Computed values

Compound & Space group & Case & Theory & Density of states within about 0.2 eV of the Fermi level [states/eV per atom] \\
\hline
Pt5Ag & Cmmm & on the lattice of Pt5Cu & BLYP & 1.212 \\